Simulation summary

Task: estimate the DFT-PBEsol result for the (110) face of Ta1 Te4 (P4/mcc, No. 124) (18.4 Å film).
Answer: surface energy 0.3 J/m2

Task: estimate the DFT (LDA) result for the (001) face of Ba1 C1 O3 (Pnma, No. 62) (17.7 Å film).
Answer: surface energy 0.6 J/m2

Q: What does DFT-PBEsol give for the (010) face of Ag2 Cu1 Sn1 (P21/m, No. 11) (6.8 Å film)?
A: The surface energy is 0.9 J/m2.

Q: What does MACE-MPA-0 (machine-learned potential) give for the (010) face of O2 Zr1 (Pnma, No. 62) (6.0 Å film)?
A: The surface energy is 0.5 J/m2.
In experiments on O2 Zr1 (monoclinic, P21/c), the mean surface energy is 2.9 J/m² (surface enthalpy, hydrated surface, averaged over facets, calorimetry on nanoparticles).

Q: What does DFT (LDA) give for the (010) face of Co1 Fe3 (Immm, No. 71) (5.9 Å film) (remark: doubtful: it includes the strain energy of another functional's geometry)?
A: The surface energy is 3.0 J/m2.

Q: What does DFT-PBEsol give for the (010) face of As1 Ga3 P2 (Imm2, No. 44) (17.5 Å film)?
A: The surface energy is 0.9 J/m2.

Q: What does EAM (force field) give for the (100) face of Cu2 Ni1 (Immm, No. 71) (5.0 Å film)?
A: The surface energy is 1.8 J/m2.

Q: What does PET-OMat-S (machine-learned potential) give for the (001) surface of alpha-MgH2 (P42/mnm) (4.5 Å film)?
A: The surface energy is 0.8 J/m2.

Task: estimate the WC result for the (001) face of Zr (Fm-3m, No. 225) (11.2 Å film) (remark: doubtful: it includes the strain energy of another functional's geometry).
Answer: surface energy 1.6 J/m2
When Zr (α (hcp), P63/mmc) is measured, the mean surface energy is 1.9 J/m².

Task: estimate the DFT (LDA) result for the (010) surface of Ta2NbC3 (Immm) (6.7 Å film) (remark: doubtful: it includes the strain energy of another functional's geometry).
Answer: surface energy 2.1 J/m2

Q: What does WC give for the (100) face of Al5 As3 P2 (I-4m2, No. 119) (5.9 Å film) (remark: doubtful: it includes the strain energy of another functional's geometry)?
A: The surface energy is 1.0 J/m2.

Q: What does DFT-PBEsol give for the (001) face of orthorhombic PtSi (5.9 Å film)?
A: The surface energy is 1.7 J/m2.